Calculated properties

DFT (r2SCAN) gives the 12 non-hydroxyl O atoms (those within 4 Å of the defect) at interstitial H (charge +1; as a hydroxyl; nearest metals Zn at 2.2 Å, In at 2.5 Å, In at 2.6 Å, Ga at 2.6 Å and In at 2.7 Å) in InGaZnO4 in the amorphous state (remark: not checked against measurements; a learned potential made the glass; without the cell's charged background, about 0.2 eV higher per unit of positive charge) an average O 1s XPS binding-energy shift (initial-state approximation, referenced to the same atoms without the defect) of 0.15 eV.